formula & symmetry & theory & remark & result \\
\hline
Na2WF6 & P42/mnm, No. 136 & r2SCAN+U & - & magnitude of the spin contribution to the tungsten magnetic moment in the presence of SOC 0.90 Bohr magnetons; total spin magnetization with SOC 1.94 μB per formula unit \\
BaRu2Ge2 & Fddd, No. 70 & r2SCAN meta-GGA & - & G 38.8 GPa; Young modulus 104 GPa; negative ratio of transverse to axial strain 0.33; calculated density 7.45 g cm⁻³; bulk modulus 99.5 GPa; universal anisotropy 0.88 \\
Rh2ZnGa & Pmma, No. 51 & r2SCAN meta-GGA & - & heat of formation -0.66 eV/atom \\
Sc12Co6Sb & Im-3, No. 204 & r2SCAN meta-GGA & - & incompressibility 78 GPa \\
Ti2InC MAX phase & - & r2SCAN meta-GGA & - & unscreened plasma frequency 3.60 eV; root mean square (RMS) electron velocity on the Fermi surface 5.15 ×10⁵ m/s; ρ·λ 19.9 ×10⁻¹⁶ Ω m²; lowest plasma frequency ω_p 1.74 eV; max. plasma freq. 4.24 eV; electrical resistivity times electron mean free path (ρ·λ) for transport along the best axis 14.4 ×10⁻¹⁶ Ω m² \\
Sc4MgPdAl2 & R-3m, No. 166 & r2SCAN meta-GGA & - & Im ε_inter at ħω = 3 eV 9.1; Im ε_inter at ħω = 5 eV 9.2 \\
koutekite (Cu5As2) & - & r2SCAN meta-GGA & - & reflectance dip wavelength 690 nm; minimum reflectance of the dip 42 % \\
Cr4GaAl & P4/mmm, No. 123 & r2SCAN meta-GGA & - & cell volume per atom 13.4 Å^3/atom \\
Fe5O7 & Cm, No. 8 & r2SCAN+U & - & hydrostatic pressure coefficient of the energy gap -23.3 meV/GPa; calculated volume deformation potential of the band gap a_V 4.46 eV; calculated dE_g^dir/d ln V 2.51 eV; log-log slope of magnetic moment versus volume 0.12; bulk modulus 191 GPa \\
Pd20Te7 & R-3, No. 148 & r2SCAN meta-GGA & - & incompressibility 124 GPa \\
NaV2O4 & Pmc21, No. 26 & r2SCAN+U & - & average Na Bader charge 0.88 e; average V Bader charge 2.07 e; average O Bader charge -1.25 e \\
Ho2Ni3Si5 & Ibam, No. 72 & r2SCAN meta-GGA & - & average Ho Bader charge 1.59 e; average Ni Bader charge -0.84 e; average Si Bader charge -0.13 e \\
alpha-lithium aluminium hydride & - & r2SCAN meta-GGA & - & shortest Al–H distance 1.61 Å; shortest Li–H distance 1.85 Å \\
YZn4Ga2 & Cmmm, No. 65 & r2SCAN meta-GGA & - & unscreened plasma frequency 5.96 eV; root mean square (RMS) electron velocity on the Fermi surface 9.20 ×10⁵ m/s; ρ·λ 13.5 ×10⁻¹⁶ Ω m²; lowest plasma frequency ω_p 5.85 eV; max. plasma freq. 6.09 eV; electrical resistivity times electron mean free path (ρ·λ) for transport along the best axis 12.8 ×10⁻¹⁶ Ω m² \\
Rb4MgF6 & R-3c, No. 167 & r2SCAN meta-GGA & - & Pugh's ratio B/G 1.82; longitudinal wave speed c_L 3.75 km/s; transverse sound velocity 2.11 km/s; mean sound speed 2.35 km/s; Debye temperature (Θ_D) 263 K; lower limit of lattice thermal conductivity 0.63 W/(m·K) \\
NiRh4Ge2 & R-3m, No. 166 & r2SCAN meta-GGA & - & unscreened Drude plasma frequency ħω_p 4.18 eV; minimum principal-axis bare plasma energy ħω_p,min 3.88 eV; ħω of the lowest plasmon 20.46 eV; quasi-static Q_LSPR (−ε_1/ε_2) at 633 nm 0.09; solar absorptivity of the opaque material 40 %; luminous transmittance T_lum for a 10 nm thin film 22 % \\
HfVO4 & C2/m, No. 12 & r2SCAN+U & - & Weiss constant θ 14 K \\
Nb2Ni2Ir & P4/mbm, No. 127 & r2SCAN meta-GGA & - & Im ε_inter at ħω = 0.5 eV 37; Im ε_inter at ħω = 0.75 eV 37; Im ε_inter at ħω = 1 eV 34; Im ε_inter at ħω = 1.25 eV 38; Im ε_inter at ħω = 1.5 eV 27; Im ε_inter at ħω = 2 eV 27 \\
ScMnFe4 & F-43m, No. 216 & r2SCAN meta-GGA & - & average Sc Bader charge 1.51 e; average Mn Bader charge 0.29 e; average Fe Bader charge -0.45 e \\
CeBeSc2N4 & Cmcm & r2SCAN meta-GGA & - & VB1–VB2 splitting 0.33 eV \\
HgAlSeBr & P3m1 & r2SCAN+rVV10 & - & electron effective mass m* 0.34 m_0 \\
Cs2AgCl5 & I4mm, No. 107 & r2SCAN+rVV10 & - & VB1–VB2 splitting 0.25 eV \\
Hf3ZrZnGa11 & P4mm, No. 99 & r2SCAN meta-GGA & - & Hf 5d PDOS per atom integrated over occupied states 3.4; centroid of the occupied Hf 5d PDOS (E_F = 0) -2.69 eV; Zr 4d PDOS per atom integrated over occupied states 3.4; centroid of the occupied Zr 4d PDOS (E_F = 0) -2.61 eV; Zn 3d PDOS per atom integrated over occupied states 9.9; centroid of the occupied Zn 3d PDOS (E_F = 0) -7.65 eV \\
Ba8As5O & I-4, No. 82 & r2SCAN+rVV10 & - & principal EFG component V_zz at the O site 3.20 ×10²¹ V/m²; asymmetry parameter of the electric field gradient at O 0.00; magnitude of e²qQ/h at the O site 1.98 MHz; highest O NQR frequency 0.594 MHz \\
AgCrO4 & Cmcm, No. 63 & r2SCAN meta-GGA & - & ⟨V_Bader⟩(Ag) 14.5 Å^3; ⟨V_Bader⟩(Cr) 7.5 Å^3; ⟨V_Bader⟩(O) 15.3 Å^3 \\
Y5Ru2Au & I4/mcm, No. 140 & r2SCAN meta-GGA & - & Im ε_inter at ħω = 0.5 eV 62; Im ε_inter at ħω = 0.75 eV 43; Im ε_inter at ħω = 1 eV 39; Im ε_inter at ħω = 1.25 eV 36; Im ε_inter at ħω = 1.5 eV 33; Im ε_inter at ħω = 2 eV 24 \\
cubic cesium zirconium iodide & - & r2SCAN+rVV10 & - & electron effective mass m* 1.30 m_0 \\
CaPt6B4 & P-3m1, No. 164 & r2SCAN meta-GGA & - & heat of formation -0.45 eV/atom \\
SmFeGe2O7 & P21/c, No. 14 & r2SCAN+U shifted to the HSE06 gap & 4f levels left out & threshold energy for direct absorption of 1 per micrometer 4.06 eV; calculated optical absorption onset relative to E_g 0.02 eV; threshold energy for direct absorption of 10 per micrometer 4.54 eV; direct absorption coefficient at 589 nm 0.00 per μm; ideal solar cell efficiency η (thickness L = 0.5 μm, direct absorption) 0.0 % \\
Zr4TiAg & P4/mmm & r2SCAN meta-GGA & - & Zr 4d PDOS at E_F (states/eV/Zr atom) 0.84; Ti 3d PDOS at E_F (states/eV/Ti atom) 1.49; Ag 4d PDOS at E_F (states/eV/Ag atom) 0.056 \\
Cs3IrBr7 & P4/mbm, No. 127 & r2SCAN+rVV10 & - & net spin moment 0.00 Bohr magnetons per atom \\
CsTl(SeH)2 & I4/m, No. 87 & HSE06 hybrid DFT & - & calculated energy gap 2.55 eV \\